HSE06 hybrid DFT gives Cs2SrCdBr6 in Fm-3m a calculated energy band gap of 4.3 eV.